Calculated properties

[r²SCAN] EuTcH₈ (Amm2): magnetic moment per atom = 0.08 Bohr magnetons per atom
[r²SCAN] KCu₃O₂ (R3m): magnetic moment per atom = 0.00 Bohr magnetons per atom
[r²SCAN] PdZn3 (I4/mmm): magnetic moment per atom = 0.00 Bohr magnetons per atom
[r²SCAN] TaMoCo₃Si (R3m): magnetic moment per atom = 0.25 Bohr magnetons per atom
[GGA-PBE] NaSrSb (P-62m): magnetic moment per atom = 0.00 Bohr magnetons per atom
[r²SCAN] half-Heusler MnPdSb: magnetic moment per atom = 1.40 Bohr magnetons per atom [experimental value: saturation moment per atom = 1.32 μB (C1b)]
[r²SCAN] Ba₂LuPaO₆ (I4/m): magnetic moment per atom = 0.00 Bohr magnetons per atom
[HSE] chalcopyrite LiInTe2 (I-42d): magnetic moment per atom = 0.00 Bohr magnetons per atom